Computed values

Compound; Symmetry; Method; Computed bandgap energy [eV]; expt.
CuTaTe₅; I4̄; r²SCAN+rVV10; 0.29; -
Rb₆OSe₂; Fm3̄m; HSE06+D3; 2.65; -
KNbSiO₅; Cm; HSE; 4.06; -
AgSnCl3; R3c; DD-r²SCANH with spin-orbit coupling; 4.94; -
LaIn₂I₅; Amm2; r²SCAN+rVV10; 0.94; -
NaLiS; P4/nmm; HSE; 4.26; -
NaPb₇S₈; Fm3̄m; GGA-PBEsol; 0.00; -
KMoAsO₆; P312; HSE; 2.88; -
CsK₂Sb; Fm3̄m; DD-r²SCANH with spin-orbit coupling; 2.21; band gap 1.0 eV (cubic, p-type photocathode)
Rb2NaAlBi2; Ibam; r²SCAN+rVV10; 0.90; -
Sc4Zr4Pt7Cu; P4/mmm; GGA-PBEsol; 0.00; -
Rb₂AgAuH₆; I4/mmm; HSE; 2.85; -